crystal	space group	case	functional	calculated band-gap energy [eV]	experiment
Zr3Ga	Pm-3m	-	HSE06	0.00	-
C8H10N14O4	P-1	+2% biaxial strain in the (001) plane	HSE06+D3	3.21	-
Ba2AgIn4Al3	P-4m2	-	HSE06	0.00	-
CrAu4	I4/m	spins up-up-down	HSE06	0.00	-
MgBeZn4Se6	P3m1	-	SCAN+rVV10	2.08	-
HfTa7	P4/mmm	-	GAM	0.00	-
Pb2SnSiSb4	I-4	at 1.5 GPa	HSE06	0.00	-
NaInS2	I-42d	-	r²SCAN	2.54	NaInS2 (R-3m): band gap = 2.3 eV
Y2MoO6	Aea2	on the lattice of Bi2MoO6	HSE06	4.13	-
ScPt3Ge	P4mm	on the lattice of YPt3Ge	PBEsol	0.00	-
Lu3AlO6	Cmc21	+3.6% biaxial strain in the (100) plane, other dimensions held	r²SCAN	4.53	-
Pb3Te2Br2	C2/m	+1.5% biaxial strain in the (001) plane, other dimensions held	r²SCAN	1.43	-